{"compound": "hexagonal La2O3", "space_group": "P-3m1", "system": "F on O's site next to Ge on La's site, charge +1, spin 1/2, on the O site with 6 La at a mean 2.73 Å, about Cs symmetry, nucleus: O with 1 Ge at 1.93 Å and 3 La at 2.50 to 2.58 Å, 1.93 Å from the atom with the most spin", "method": "HSE06", "remark": "this charge is never the stable one", "principal ¹⁷O hyperfine value (smallest in size) [MHz]": -82.7, "principal ¹⁷O hyperfine value (middle in size) [MHz]": -83.2, "principal ¹⁷O hyperfine value (largest in size) [MHz]": -143, "core-polarization part of the isotropic ¹⁷O hyperfine coupling [MHz]": 15.8}
{"compound": "θ-alumina", "system": "pair made of substitutional Ga on the Al site and substitutional Mg on the Al site, charge +1, spin 1, on the Al site with 4 O at a mean 1.77 Å and the Al site with 6 O at a mean 1.93 Å, about C1 symmetry, nucleus: O with 3 Al at 1.77 to 1.87 Å, 5.03 Å from the atom with the most spin", "method": "HSE06", "principal ¹⁷O hyperfine value (smallest in size) [MHz]": 0.00, "principal ¹⁷O hyperfine value (middle in size) [MHz]": 0.02, "principal ¹⁷O hyperfine value (largest in size) [MHz]": -16.1, "core-polarization part of the isotropic ¹⁷O hyperfine coupling [MHz]": 4.32}